Computed values

When interstitial O in CuAu-ordered Ga2AsP [P-4m2] is calculated with the study of a defect in DD-RSH-CAM (in r2SCAN's lattice), the DD-RSH-CAM acceptor ionisation energy of the defect, measured from the valence band edge is 1.68 eV and the min(ET − EV, EC − ET) for the deepest defect level in DD-RSH-CAM is 0.23 eV.

When an interstitial H atom (Hᵢ) in Ag₂In₂SiS₆ [Cc] is calculated with the study of a defect in DD-RSH-CAM (with r2SCAN's lattice and size correction), the DD-RSH-CAM acceptor ionisation energy of the defect, measured from the valence band edge is 2.33 eV, the min(ET − EV, EC − ET) for the deepest defect level in DD-RSH-CAM is 0.45 eV, the EC − ED of interstitial hydrogen (DD-RSH-CAM) is 0.45 eV and the DD-RSH-CAM formation energy of H_i⁺ at the VBM referenced to H₂ gas is -0.35 eV.

When an interstitial H atom (Hᵢ) in BaSrO₂ [R3̄m] is calculated with the study of a defect in DD-RSH-CAM (on r2SCAN's structures), the DD-RSH-CAM acceptor ionisation energy of the defect, measured from the valence band edge is 4.29 eV, the min(ET − EV, EC − ET) for the deepest defect level in DD-RSH-CAM is 1.09 eV and the EC − ED of interstitial hydrogen (DD-RSH-CAM) is 1.09 eV.

We ran the study of a defect in DD-RSH-CAM (with r2SCAN's lattice and size correction) on Al-site Cd (Cd_Al) in Cu₂Al₂Se₃S [C2] and found that its DD-RSH-CAM acceptor ionisation energy of the defect, measured from the valence band edge is 1.05 eV and its min(ET − EV, EC − ET) for the deepest defect level in DD-RSH-CAM is 1.05 eV.

When an interstitial H atom (Hᵢ) in Ca₆N₂Te₃ [R3̄c] is calculated with the study of a defect in DD-RSH-CAM (on r2SCAN+rVV10's structures), the DD-RSH-CAM acceptor ionisation energy of the defect, measured from the valence band edge is 2.46 eV, the min(ET − EV, EC − ET) for the deepest defect level in DD-RSH-CAM is 0.82 eV and the EC − ED of interstitial hydrogen (DD-RSH-CAM) is 0.82 eV.

We ran the study of a defect in DD-RSH-CAM (with r2SCAN+rVV10's lattice and size correction) on a P vacancy defect (Vac_P) in zinc-blende InP and found that its DD-RSH-CAM acceptor ionisation energy of the defect, measured from the valence band edge is 1.14 eV, its DD-RSH-CAM energy separation between the deepest anion vacancy level and the nearer band edge is 0.31 eV and its DD-RSH-CAM donor transition level below the conduction band minimum is 0.31 eV.

When Sn-site Na (Na_Sn) in Ag₂SnTe₂Se [Cmc2₁] is calculated with the study of a defect in DD-RSH-CAM (with r2SCAN+rVV10's lattice and size correction), the DD-RSH-CAM acceptor ionisation energy of the defect, measured from the valence band edge is 0.51 eV and the min(ET − EV, EC − ET) for the deepest defect level in DD-RSH-CAM is 0.30 eV.

When an interstitial H atom (Hᵢ) in α-As₄S₄ is calculated with the study of a defect in DD-RSH-CAM (with r2SCAN+rVV10's lattice and size correction), the DD-RSH-CAM acceptor ionisation energy of the defect, measured from the valence band edge is 1.61 eV, the min(ET − EV, EC − ET) for the deepest defect level in DD-RSH-CAM is 1.42 eV, the EC − ED of interstitial hydrogen (DD-RSH-CAM) is 1.42 eV and the DD-RSH-CAM formation energy of H_i⁺ at the VBM referenced to H₂ gas is 0.04 eV.

When interstitial H in alpha-ZnP2 [P43212] is calculated with the study of a defect in DD-RSH-CAM (with r2SCAN's lattice and size correction), the DD-RSH-CAM acceptor ionisation energy of the defect, measured from the valence band edge is 1.60 eV, the min(ET − EV, EC − ET) for the deepest defect level in DD-RSH-CAM is 0.57 eV, the EC − ED of interstitial hydrogen (DD-RSH-CAM) is 0.57 eV and the DD-RSH-CAM formation energy of H_i⁺ at the VBM referenced to H₂ gas is 0.52 eV.